First-principles data

Compound	Symmetry	System	Theory	Remark	Result
orthorhombic SnTi2SiO8	Pmmm	P = 4 GPa	DFT-r2SCAN	-	lattice constant a 2.935 Å; lattice parameter b 6.402 Å; c-axis length 6.463 Å; crystal density 5.066 g/cm3; average nearest-neighbor distance 1.891 Å; minimum first-shell coordination distance d_min of O 1.856 Å
ZrHf3O8	Immm	on the lattice of ZrTi3O8	DFT-r2SCAN	-	reciprocal of the direction-averaged inverse hole effective mass 1.827 m0
orthorhombic PbGeSSe	Pmc21	-1.5% biaxial strain in (010), no Poisson relaxation	GW (G0W0 from PBE)	-	theoretical min. direct gap 1.105 eV
tetragonal TiZrHf2O8	P-42m	(001)-plane biaxial strain: -4.5%	DFT-PBE	-	lattice strain Δd/d0 of the (001) planes 4.430 %
ScSbSe2Te	-	two-dimensional (2D) nanosheet	DFT-PBE	-	average nearest-neighbor distance 2.786 Å; thickness d from the bottommost to the topmost atom 6.777 Å; lattice constant a 4.078 Å; Sc-site bond length averaged over the 3 nearest neighbours 2.643 Å
tetragonal GaMnCu2Se4	I-4	ε = +1% along [001], all other strain components zero	DFT (LDA)	-	average DOS within approximately ±0.2 eV of the Fermi level 0.314 states/eV per atom; degree of spin polarisation around EF 99.84 %; largest on-site spin moment 4.229 Bohr magnetons
hcp Al	P63/mmc	-	DFT-PBE	doubtful	mean Fermi velocity ⟨vF⟩ 14.59 10⁵ m/s
monoclinic VHfO4	Pc	(001)-plane biaxial strain: +2%	PET-OMat-S (machine-learned potential)	-	cell volume per atom 11.2 Å^3/atom